Calculated properties

Q: What does DFT (r2SCAN) give for orthorhombic Cu₃PSe₂S₂ (Fmm2)?
A: The shear modulus G is 33 GPa and the Young's modulus is 87 GPa.

Q: What does DFT (r2SCAN) give for cubic AlW₃ (Pm-3n)?
A: The shear modulus G is 155 GPa and the Young's modulus is 390 GPa.

Q: What does DFT (r2SCAN) give for rhombohedral AlGa₃PtNi₃ (R3)?
A: The shear modulus G is 70 GPa and the Young's modulus is 186 GPa.

Task: estimate the r2SCAN+rVV10 result for monoclinic Ga₂SrBaLi₂N₄ (P2₁/c).
Answer: shear modulus G 52 GPa and Young's modulus 131 GPa

Task: estimate the r2SCAN+rVV10 result for CsZr2I5 (P-1).
Answer: shear modulus G 8 GPa and Young's modulus 21 GPa

Task: estimate the DFT (r2SCAN) result for cubic Co₇Ti₄Si₆ (Im-3m).
Answer: shear modulus G 131 GPa and Young's modulus 325 GPa

Q: What does r2SCAN+rVV10 give for orthorhombic Ta₄MnAg₅Cs₁₀Te₂₀ (Fddd)?
A: The shear modulus G is 5 GPa and the Young's modulus is 13 GPa.

Task: estimate the DFT (r2SCAN) result for MgZnSiO4 (Imma).
Answer: shear modulus G 106 GPa and Young's modulus 270 GPa

Q: What does DFT (PBEsol) give for NiCo4Te10 (C2/m)?
A: The shear modulus G is 34 GPa and the Young's modulus is 89 GPa.

Task: estimate the DFT (r2SCAN) result for tetragonal AlReGe (P4/nmm).
Answer: shear modulus G 161 GPa and Young's modulus 383 GPa

Q: What does r2SCAN+rVV10 give for BiInSe2 (P21/m)?
A: The shear modulus G is 14 GPa and the Young's modulus is 35 GPa.

Task: estimate the DFT (r2SCAN) result for monoclinic Ta₇Hf₉N₂₄ (C2).
Answer: shear modulus G 122 GPa and Young's modulus 316 GPa

Task: estimate the r2SCAN+rVV10 result for rhombohedral Hf₁₂Cs₃N₁₆ (R-3m).
Answer: shear modulus G 44 GPa and Young's modulus 120 GPa

Q: What does r2SCAN+U+rVV10 give for rhombohedral TlFeCO₆Se (R3)?
A: The shear modulus G is 17 GPa and the Young's modulus is 45 GPa.

Task: estimate the DFT (r2SCAN) result for orthorhombic Ir₃Ge₂ (Cmcm).
Answer: shear modulus G 99 GPa and Young's modulus 263 GPa

Task: estimate the r2SCAN+rVV10 result for monoclinic Ta₁₁Se₂S₃ (C2/m).
Answer: shear modulus G 69 GPa and Young's modulus 173 GPa